| Crystal | Space group | Case | Method | Remark | Result |
|---|---|---|---|---|---|
| rhombohedral Sc₆WO₁₂ (scandium tungsten oxide) | R-3, rhombohedral | uniaxial [1-100] strain of +2% | GGA-PBEsol | - | hole mass (harmonic mean over directions) 1.077 m_e; energy relative to the unstrained cell 2.275 meV/atom; uniaxial stress, positive in tension 3.490 GPa |
| orthorhombic ordered Sc₀.₂Al₀.₈N | Immm, orthorhombic | (001) biaxial strain, ε = -3.6% | LDA | - | hole mass (harmonic mean over directions) 0.569 m_e |
| triclinic C₁₀H₁₆N₂Se₂ | P-1, triclinic | 1 GPa | r²SCAN+D3(BJ) | - | hole mass (harmonic mean over directions) 2.006 m_e |
| monoclinic Ba₂Bi₂O₅ (barium bismuth oxide) | P2₁/c, monoclinic | uniaxial [010] strain of +1.5% | r²SCAN+D4 | - | hole mass (harmonic mean over directions) 1.489 m_e |
| BaAl2HfO6 | R-3 | - | GGA-PBEsol | doubtful | hole mass (harmonic mean over directions) 2.072 m_e |
| orthorhombic YScGaN₃ (yttrium scandium gallium nitride) | Imm2, orthorhombic | 10 GPa | LDA | - | hole mass (harmonic mean over directions) 0.468 m_e |
| monoclinic ordered Mg₀.₂₅Zn₀.₇₅Se | Cm, monoclinic | - | r²SCAN+D4 | - | hole mass (harmonic mean over directions) 0.404 m_e |
| C8H6Se2 | P21/c | at 3 GPa | rVV10 | - | hole mass (harmonic mean over directions) 1.646 m_e |
| Rb2LiAuH6 | I4/mmm | - | TASK | - | hole mass (harmonic mean over directions) 0.969 m_e |
| cubic Sn₃P₄ (tin phosphide) | P-43m, cubic | - | OFR2 | - | hole mass (harmonic mean over directions) 0.416 m_e |
| rhombohedral Sr₃Sb₂O₈ | R-3m, rhombohedral | - | mBJ | - | hole mass (harmonic mean over directions) 4.029 m_e |
| GaBr2I | C2/m | at 2 GPa | r²SCAN+D3(BJ) | doubtful | hole mass (harmonic mean over directions) 2.015 m_e |
| RbPbP | P63mc | - | GGA-PBEsol | - | hole mass (harmonic mean over directions) 0.457 m_e; shear modulus (Hill average) 14.54 GPa; Young's modulus (Hill average) 36.42 GPa; elastic constant C11 49.28 GPa; elastic constant C12 16.77 GPa |
| monoclinic ordered K₀.₅Rb₀.₅CdSbCl₆ | C2, monoclinic | - | r²SCAN | doubtful | hole mass (harmonic mean over directions) 7.776 m_e |
| tetragonal magnesium orthogermanate | I-42d, tetragonal | - | SG4 | doubtful | hole mass (harmonic mean over directions) 3.158 m_e |
| NaScO2 | R-3m | on the lattice of NaYbO2 | r²SCAN+rVV10 | - | hole mass (harmonic mean over directions) 2.271 m_e |